DFT results

1. Sn2K2AsSb (P3m1), uniaxial [1-100] strain of +2%, laterally clamped: DFT-PBE average nearest-neighbor distance ⟨d_NN⟩ 3.072 Å, min. Sn–1NN distance 2.820 Å, maximum first-shell Sn–neighbour separation r_max 2.929 Å
2. tetragonal TiPbO3, (001) in-plane biaxial strain of +2%, no out-of-plane cell relaxation: DFT-PBEsol average nearest-neighbor distance ⟨d_NN⟩ 2.009 Å, min. Pb–1NN distance 2.507 Å, maximum first-shell Pb–neighbour separation r_max 2.848 Å
3. WHfN2 (P-6m2), cell parameters taken from TiWN2: DFT-PBEsol average nearest-neighbor distance ⟨d_NN⟩ 2.123 Å, mean bond length between the Hf site and its 6 nearest neighbours 2.218 Å
4. brownmillerite In2Ba2O5, uniaxial [100] strain of +2%, laterally clamped: DFT-PBEsol average nearest-neighbor distance ⟨d_NN⟩ 2.222 Å, min. In–1NN distance 2.060 Å, maximum first-shell In–neighbour separation r_max 2.349 Å
5. WCa2TeO8 (I-4), (100) in-plane biaxial strain of -3%, no out-of-plane cell relaxation: DFT-r2SCAN average nearest-neighbor distance ⟨d_NN⟩ 1.904 Å, min. O–1NN distance 1.796 Å, maximum first-shell O–neighbour separation r_max 1.824 Å
6. ScSb3Te6, sheet: DFT-PBE average nearest-neighbor distance ⟨d_NN⟩ 2.958 Å, vertical height h between the lowest and highest atoms 7.341 Å, a-axis lattice constant 4.260 Å, b-axis lattice constant 7.453 Å, mean bond length between the Sc site and its 6 nearest neighbours 2.976 Å
7. In2SeS (P-6m2): PBE+D3(BJ) average nearest-neighbor distance ⟨d_NN⟩ 2.598 Å, a-axis lattice constant 3.956 Å, mean bond length between the In site and its 4 nearest neighbours 2.647 Å
8. MgZn2-type Fe2Sc, cell parameters taken from TaFe2: DFT-PBE average nearest-neighbor distance ⟨d_NN⟩ 2.519 Å, mean bond length between the Sc site and its 16 nearest neighbours 2.839 Å
9. AuPd (R-3m), (10-10) in-plane biaxial strain of -1.5%, no out-of-plane cell relaxation: DFT-PBEsol average nearest-neighbor distance ⟨d_NN⟩ 2.768 Å, min. Au–1NN distance 2.768 Å, maximum first-shell Au–neighbour separation r_max 2.807 Å
10. CrBr3, two-dimensional crystal, in-plane strain: +1.5%, biaxial: DFT-PBE average nearest-neighbor distance ⟨d_NN⟩ 2.531 Å, vertical height h between the lowest and highest atoms 2.857 Å, min. Cr–1NN distance 2.531 Å, maximum first-shell Cr–neighbour separation r_max 2.531 Å
11. Ga3InSe3S (P3m1), (0001) in-plane biaxial strain of -2.4%, no out-of-plane cell relaxation: PBE+D3(BJ) average nearest-neighbor distance ⟨d_NN⟩ 2.466 Å, min. S–1NN distance 2.374 Å, maximum first-shell S–neighbour separation r_max 2.374 Å
12. ZrCo3B2 (P6/mmm), +2% uniaxial strain along [11-20], other dimensions held: DFT-PBEsol average nearest-neighbor distance ⟨d_NN⟩ 2.172 Å, min. B–1NN distance 2.046 Å, maximum first-shell B–neighbour separation r_max 2.058 Å
13. Al2B2N2AsP (P-6m2), +2.4% shear deformation between [11-20] and [0001]: PBE+D3(BJ) average nearest-neighbor distance ⟨d_NN⟩ 1.851 Å, min. As–1NN distance 1.851 Å, maximum first-shell As–neighbour separation r_max 1.851 Å
14. ZrTiV4Si12 (P2), +1.5% shear strain between [100] and [010]: DFT-r2SCAN average nearest-neighbor distance ⟨d_NN⟩ 2.493 Å, min. V–1NN distance 2.465 Å, maximum first-shell V–neighbour separation r_max 2.770 Å
15. Ni12Mo2NbTa (Pmm2), (001) in-plane biaxial strain of -2.25%, no out-of-plane cell relaxation: DFT (LDA) average nearest-neighbor distance ⟨d_NN⟩ 2.406 Å, min. Ta–1NN distance 2.426 Å, maximum first-shell Ta–neighbour separation r_max 2.547 Å
16. In2KCAs (P4mm), cell parameters taken from KIn2CP: DFT-r2SCAN average nearest-neighbor distance ⟨d_NN⟩ 2.507 Å, mean bond length between the As site and its 4 nearest neighbours 2.778 Å
17. CrKAs2S7 (C2), (001) in-plane biaxial strain of +2.4%, no out-of-plane cell relaxation: DFT-PBEsol average nearest-neighbor distance ⟨d_NN⟩ 2.315 Å, min. S–1NN distance 2.174 Å, maximum first-shell S–neighbour separation r_max 2.404 Å
18. RuBC (P-6m2), cell parameters taken from FeBC: DFT-PBE average nearest-neighbor distance ⟨d_NN⟩ 1.862 Å, mean bond length between the Ru site and its 18 nearest neighbours 2.530 Å
19. β-PdZn (P4/mmm), cell parameters taken from FePd: DFT-PBE average nearest-neighbor distance ⟨d_NN⟩ 2.688 Å, mean bond length between the Zn site and its 12 nearest neighbours 2.695 Å
20. GaIn2AlN4 (Cm), +0.75% shear deformation between [010] and [100]: DFT-PBE average nearest-neighbor distance ⟨d_NN⟩ 1.992 Å, min. Al–1NN distance 1.887 Å, maximum first-shell Al–neighbour separation r_max 1.989 Å
21. Sb2PCl2I, two-dimensional crystal: DFT-PBEsol average nearest-neighbor distance ⟨d_NN⟩ 2.642 Å, vertical height h between the lowest and highest atoms 8.222 Å, a-axis lattice constant 3.937 Å, b-axis lattice constant 8.451 Å, Sb-site bond distance averaged over the first neighbor shell 2.939 Å
22. Mo3ReS6Se2 (P-6m2), +1.5% uniaxial strain along [1-100], other dimensions held: PBE+D3(BJ) average nearest-neighbor distance ⟨d_NN⟩ 2.421 Å, min. Re–1NN distance 2.387 Å, maximum first-shell Re–neighbour separation r_max 2.391 Å
23. Sn2Ag3Ni3 (Pmm2), (010) in-plane biaxial strain of +1%, no out-of-plane cell relaxation: DFT-PBEsol average nearest-neighbor distance ⟨d_NN⟩ 2.716 Å, min. Ni–1NN distance 2.639 Å, maximum first-shell Ni–neighbour separation r_max 3.031 Å
24. alpha-GeS, (100) in-plane biaxial strain of +3%, no out-of-plane cell relaxation: rev-vdW-DF2 average nearest-neighbor distance ⟨d_NN⟩ 2.446 Å, min. S–1NN distance 2.446 Å, maximum first-shell S–neighbour separation r_max 2.485 Å
25. AuCuGe2 (Pmn2_1), cell parameters taken from IrAuGe2: DFT-PBEsol average nearest-neighbor distance ⟨d_NN⟩ 2.534 Å, mean bond length between the Cu site and its 10 nearest neighbours 2.751 Å
26. cotunnite-type SrH2 (Pnma), (001) in-plane biaxial strain of -3.6%, no out-of-plane cell relaxation: DFT-PBE average nearest-neighbor distance ⟨d_NN⟩ 2.441 Å, min. H–1NN distance 2.377 Å, maximum first-shell H–neighbour separation r_max 2.980 Å
27. Al5GaP5Sb (Cm), cell parameters taken from GaAl5P5As: DFT-PBE average nearest-neighbor distance ⟨d_NN⟩ 2.372 Å, mean bond length between the Sb site and its 4 nearest neighbours 2.570 Å
28. V2NiO6 (P-1), uniaxial [001] strain of +2%, laterally clamped: DFT-PBEsol average nearest-neighbor distance ⟨d_NN⟩ 1.728 Å, min. V–1NN distance 1.625 Å, maximum first-shell V–neighbour separation r_max 2.003 Å
29. InAg2 (Pmm2), (100) in-plane biaxial strain of +2.4%, no out-of-plane cell relaxation: DFT-PBE average nearest-neighbor distance ⟨d_NN⟩ 2.988 Å, min. In–1NN distance 3.000 Å, maximum first-shell In–neighbour separation r_max 3.705 Å
30. CaNiGeH (P4/nmm), +1% biaxial strain in the (100) plane, other dimensions held: DFT-PBEsol average nearest-neighbor distance ⟨d_NN⟩ 2.309 Å, min. H–1NN distance 2.295 Å, maximum first-shell H–neighbour separation r_max 2.304 Å
31. Al2YLuO6 (P4/mmm), cell parameters taken from LaYAl2O6: DFT-PBEsol average nearest-neighbor distance ⟨d_NN⟩ 2.019 Å, mean bond length between the Lu site and its 12 nearest neighbours 2.635 Å
32. InAuClBr (Amm2), cell parameters taken from AgInClBr: rev-vdW-DF2 average nearest-neighbor distance ⟨d_NN⟩ 2.901 Å, mean bond length between the Au site and its 5 nearest neighbours 2.838 Å